DFT results

With r²SCAN, we obtain for an O atom (bonded to 2 In and 1 Zn; 2.00 Å from the defect) at interstitial H (charge -1; as a hydroxyl; nearest metals Ga at 2.4 Å, In at 2.4 Å, Zn at 2.4 Å, In at 2.7 Å and Ga at 3.4 Å) in amorphous InGaZnO₄ quenched at 3 K/ps (remark: not checked against measurements; a learned potential made the glass; metals trap two of the electrons, and in HSE06 such forms are almost never as stable as charge +1; includes a lasting rearrangement of the glass; without the cell's charged background, about 0.2 eV higher per unit of positive charge; with the core hole its sign may differ) an initial-state contribution to the O 1s binding energy shift from the average over O atoms in the defect-free film of -0.30 eV and an initial-state O 1s core-level shift (CLS) from the same atom's binding energy in the pristine structure of -0.43 eV.